## amorphous InGaZnO$_4$ cooled from the melt at 3 K/ps, O atom (bonded to 1 In, 1 Ga and 1 Zn; 2.88 Å from the defect) at an O vacancy (charge +2; the missing O was bonded to 2 Ga and 1 Zn; nearest metals Ga at 1.9 Å, Zn at 1.9 Å, Ga at 2.0 Å, Zn at 3.2 Å and Zn at 3.3 Å)
HSE06 on r2SCAN geometries results
remark: such values missed their lab check; a learned potential made the glass
oxygen-17 quadrupolar coupling C_Q: 5.38 MHz